DFT results

formula, system, method, remark, result
"slab model of the orthorhombic Pca21 Hf₀.₅Zr₀.₅O₂ (001) surface (free-standing, 6 cation layers)", "polar axis c, Hf and Zr in alternate planes, with 2 × (O added as a peroxide) on each face per 26 Å² cell, faces named by its polarization as cut", one-shot HSE06 on r2SCAN+rVV10 orbitals and geometries, "not checked against measurements; the film left that phase as it relaxed, and what it became depends on the search; rough, as the bare film leaves this phase", "energy to add oxygen from O₂ to the adsorbate-free film as peroxide, per added atom (negative if downhill) 0.458 eV"
freestanding (101)-oriented tetragonal HfO₂ (P42/nmc) thin film with a thickness of 5 cation layers, "3 adsorbed NH₃ per face per 45 Å² surface unit cell, indices based on a 3.6 × 3.6 × 5.2 Å unit cell", LDA on r2SCAN+rVV10 geometries, not checked against measurements; the bare film is only metastable; it may have no barrier to the lower form; only metastable, ΔE_ads per NH₃ vs. the bare slab (exothermic if negative) -1.357 eV